Computed values

diamond cubic Si, Ge–N defect pair (Ge_{Si}–N_{Si}), charge 0, spin 1/2, about C3v symmetry, nucleus: Si with 4 Si at 2.35 to 2.36 Å, 7.6 Å from the atom with the most spin, mean of 3 alike | PBEsol on HSE06 geometries (remark: sensitive to the k-mesh; the isotropic part lacks core polarization) | isotropic ²⁹Si hyperfine coupling a -6.12 MHz | axial ²⁹Si hyperfine coupling b (A∥ = a + 2b) -0.89 MHz
4H-SiC, Si–vacancy defect pair (Si_{C}–V_{C}), 4H polytype, charge -1, spin 1/2, on the quasi-cubic site of C and the quasi-cubic site of C, about C1 symmetry, nucleus: Si with 3 C at 1.90 to 1.97 Å, with the most spin | r²SCAN on HSE06 geometries (remark: the isotropic part lacks core polarization) | isotropic ²⁹Si hyperfine coupling a -405 MHz | axial ²⁹Si hyperfine coupling b (A∥ = a + 2b) -30.3 MHz